First-principles data

LDA gives Ag1 Br4 Cu1 Zn1 in P222 (remark: doubtful: it includes the strain energy of another functional's geometry) a Cu2ZnBr4–Ag2ZnBr4 mixing energy (P-42m endmembers as reference) of 4.326 meV/atom.